We ran r2SCAN on Si(001) with a SrSi overlayer, with interfacial Al and found that its interface energy is 0.46 J/m². When SiGe(110) with a TaB2 overlayer is calculated with r2SCAN, the interface energy is 1.02 J/m².